DFT results

clean TiN (100) facet, reaction Ru(cymene)(chd) → Ru(chd)* + cymene* (Ru(cymene)(chd) = (1,3-cyclohexadiene)(p-cymene)ruthenium) at a full inhibitor layer of bis(dimethylamino)dimethylsilane (bound by SiMe2(NMe2)2 → SiC4H12N* + C2H6N*; 1.1 per nm²), less one molecule per cell,, lateral cell area 1.78 nm², under 10 Pa of gas; transition-state theory on optB88-vdW//r2SCAN+rVV10 (remark: not checked against measurements; from a constrained structure, not a true saddle; with estimated vibrations); log10[k(250 °C)/s⁻¹] for the adsorbed precursor state reacting: -9.2
clean ruthenium (0001) surface, tetrakis(dimethylamido)hafnium adsorbed on a full inhibitor layer of phenol (bound by phenol → C6H5O* + ½ H2; 2.5 per nm²), less one molecule per cell,, 1.57 nm² supercell; rev-vdW-DF2//r2SCAN+rVV10 (remark: not checked against measurements); E_ads of the molecule (negative = bound): -0.91 eV
bare W(110), reaction [C4H9S]* + Mo(C6H6)2 → [C4H9S]Mo(C6H6)* + C6H6 at a full inhibitor layer of butanethiol (bound by BuSH → C4H9S* + ½ H2; 6.1 per nm²), less one molecule per cell,, 1.48 nm² cell; r2SCAN+rVV10 (remark: the reference layer relaxed to a lower form); partial charge of the reacting S atom at the transition state from Bader analysis: -0.63 e; partial charge of the reacting Mo atom at the transition state from Bader analysis: 0.50 e
amorphous SiO2 with 4.1 OH/nm², reaction O-H* + Ru(EtCp)2 → O-Ru(EtCp)* + EtCpH (Ru(EtCp)2 = bis(ethylcyclopentadienyl)ruthenium) at a full inhibitor layer of acetylacetone (enol) (bound by Hacac → C5H7O2* + H*; 0.7 per nm²), lateral cell area 1.45 nm², under 10 Pa of gas; transition-state theory on optB88-vdW//r2SCAN+rVV10 (remark: not checked against measurements; one patch of a glass that a learned potential made; the slab has a lower form; with estimated vibrations); log10 of the site-normalized net reaction rate in s⁻¹ at 250 °C, with competing channels neglected: -9.7; log10 of the site-normalized net reaction rate in s⁻¹ at 350 °C, with competing channels neglected: -8.0
amorphous HfO2 with 6.7 OH/nm², reaction Hf(NEtMe)4 → HfC12H32N4(H)* (in which the surface's O-H bond parts, with what it took from the surface in brackets; Hf(NEtMe)4 = tetrakis(ethylmethylamido)hafnium) at a full inhibitor layer of butylphosphonic acid (bound by BuPO3H2 + OH* → PC4H10O3* + H2O; 3.3 per nm²), lateral cell area 1.19 nm², under 10 Pa of gas; transition-state theory on ωB97M-V//r2SCAN+rVV10 (remark: not checked against measurements; an unconfirmed saddle; one patch of a glass that a learned potential made; the product can fall back, so it assumes a further step that takes 1 s; with estimated vibrations); log10 of the site-normalized net reaction rate in s⁻¹ at 150 °C, with competing channels neglected: -18.4; log10 of the site-normalized net reaction rate in s⁻¹ at 250 °C, with competing channels neglected: -18.4; log10 of the site-normalized net reaction rate in s⁻¹ at 350 °C, with competing channels neglected: -18.4
clean copper (111) surface, bis(hexafluoroacetylacetonato)copper adsorbed on a full inhibitor layer of aniline (bound by aniline → C6H6N* + ½ H2; 5.4 per nm²), less one molecule per cell,, 1.48 nm² supercell; rev-vdW-DF2//r2SCAN+rVV10 (remark: not checked against measurements; crowded by its periodic images); E_ads of the molecule (negative = bound): -0.94 eV
amorphous Al2O3 with 7.2 OH/nm², reaction [C2H3O2]* + MoO2(acac)2 → acac* + [C2H3O2]MoO2(acac)* (MoO2(acac)2 = bis(acetylacetonato)dioxomolybdenum) at a full inhibitor layer of acetic acid (bound by AcOH + OH* → C2H3O2* + H2O; 5.4 per nm²), lateral cell area 1.11 nm², under 10 Pa of gas; transition-state theory on HSE06-D3(BJ)//r2SCAN+rVV10 (remark: not checked against measurements; a higher saddle may lie on the way; crowded by its periodic images; from a constrained structure, not a true saddle; one patch of a glass that a learned potential made; the product can fall back, so it assumes a further step that takes 1 s; the reference layer relaxed to a lower form; the slab has a lower form; with estimated vibrations); log10 of the site-normalized net reaction rate in s⁻¹ at 150 °C, with competing channels neglected: -33.4; log10 of the site-normalized net reaction rate in s⁻¹ at 250 °C, with competing channels neglected: -27.9; log10 of the site-normalized net reaction rate in s⁻¹ at 350 °C, with competing channels neglected: -24.1
β-Si3N4(0001) with 6.0 OH and 6.0 NH per nm², carrying the product of O-H* + Mo(PhEt)2 → O-Mo(PhEt)(PhEt·H)*, reaction Mo(PhEt)(PhEt·H)* + H2 → MoH(PhEt)* + PhEt·H2, 1.50 nm² supercell; optB88-vdW//r2SCAN+rVV10 (remark: not checked against measurements; the reference surface relaxed to a lower form; the slab has a lower form; the surface rearranged as it relaxed); reaction energy to the adsorbed products, relative to the separated reactants: 0.53 eV; overall energy change of reaction from isolated reactants to isolated products: 1.03 eV; ΔE_des (gaseous product): 0.50 eV